| Crystal | Symmetry | Method | Result | experiment |
|---|---|---|---|---|
| indium monoselenide | No. 58 | hybrid DFT (HSE06) | calculated least direct gap 1.88 eV; calculated band gap with spin-orbit coupling 1.24 eV | InSe (hexagonal layered): smallest direct gap = 1.4 eV; InSe (γ (InSe-I)): band gap = 1.27 eV (298 K) |
| titanium dichloride | No. 194 | HSE06+D3 | formation energy -1.76 eV/atom | TiCl2 (P-3m1): formation enthalpy = -513.8 kJ/mol (298 K) |